Compound, Case, Theory, Remark, Result
(111) surface of silicon with every outermost atom terminated by a single hydrogen atom, "etch step (*Si)GeH(OH)2 → *Si(OH) + GeH(OH)(g) (GeH(OH) leaving), 1.15 nm² surface cell", r2SCAN+rVV10, "its k-points omit Γ, so the gap may be too wide", "highest occupied level of the slab relative to the vacuum level before reaction -5.11 eV; energy of the lowest unoccupied state of the initial slab, referenced to vacuum -3.68 eV; E_HOMO − E_vac of the slab (after the step, any gaseous product desorbed) -4.98 eV"
"Si(OH)3-N(SiH3)2 + H3PO4 reaction in water (Si–N bond breaking, silicon nitride cluster model)", "explicit solvation by 3 further H2O, 1 mol dm⁻³ etchant, by an associative mechanism", ωB97M-V/C-PCM//B3LYP-D4, this method missed its lab check; ωB97M-V's Si-N barriers are far below those from measured etch rates, Δ‡G at 25 °C (greatest increase from the reactants or any preceding local minimum) 70.2 kJ/mol; log10 of the reaction rate per bond in 1/s from the Eyring equation at 25 °C with 1 M etchant 0.5
hydrogenated amorphous silicon carbide (SiC:H) with 42% H (modelled as Si40C44H60), one N2 molecule, r2SCAN on r2SCAN+rVV10 geometries, not checked against measurements; the glass is a bond-switching model, "median over 5 cells of the minimum solution energy (relative to the free gas, negative if bound) 0.27 eV"
low-density amorphous InGaZnO4 (4.75 g/cm³) with one O atom replaced by N, "Fermi level at the conduction band edge, reference states ½N2 and ½O2, oxygen site with original nearest neighbors Ga (1.86 Å) and Zn (1.96, 2.00, 2.07 Å)", DFT-r2SCAN, "a learned potential made the glass; not checked against measurements, and a related check on crystals missed; one site in one model", energy of formation for charge state -1 4.11 eV
N on O's site in amorphous In-Ga-Zn oxide (In:Ga:Zn = 2:1:3), "at an O site originally bonded to Zn at 1.98 Å, Zn at 2.08 Å, In at 2.17 Å, In at 2.22 Å, Fermi level at the conduction band minimum, against ½N2 and ½O2", HISS, "a learned potential made the glass; not checked against measurements, and a related check on crystals missed; a single hole may be bound too weakly; one site in one model", energy of formation for charge state 0 4.99 eV
vacant O site near the boundary between non-crystalline Al2O3 and non-crystalline In3GaZn2O8, "mixed In/Zn coordination (3 In, 1 Zn), 2.6 Å inside a-In3GaZn2O8 from interface 1", DFT-HSE06, one site in one model; a metastable level; the glass itself may hold the carrier; not converged with the cell's size; this method missed its lab check, (+1/0) charge transition level above the VBM of amorphous In3GaZn2O8 2.02 eV; depth of the (+1/0) defect level below the conduction band edge of amorphous In3GaZn2O8 0.25 eV; (+1/0) charge transition level above the VBM of amorphous Al2O3 1.86 eV; depth of the (+1/0) defect level below the conduction band edge of amorphous Al2O3 3.58 eV
Si(CH3)(OC(CF3)(CHC(CF3)(O)))* → SiOC(CF3)(CHC(CF3)(O))* + CH3* on Ru(0001), -, rev-vdW-DF2, -, transition-state C–Si bond length for the bond being broken 2.58 Å; magnitude of the TS imaginary frequency with the slab atoms held fixed 207 cm^-1; net adsorbate charge at the transition state from Bader analysis -0.49 e; ZPE difference between transition state and initial state -0.04 eV
near-interface Ge dangling bond with three Ge back-bonds at GeO2/Ge(001), "0.9 Å into the Ge from interface 1, total charge -1, reaction: Ge-H + H in a bond of the channel → bare Ge + H2", DFT-HSE06, one path at one site in one model; the bonds that change differ from those named; not checked against measurements, "energy of the initial state relative to the neutral dangling bond alone, H2 in the gas and an electron at the conduction edge of Ge 0.60 eV; energy of the transition state relative to the neutral dangling bond alone, H2 in the gas and an electron at the conduction edge of Ge 1.16 eV; energy of the final state relative to the neutral dangling bond alone, H2 in the gas and an electron at the conduction edge of Ge -0.51 eV"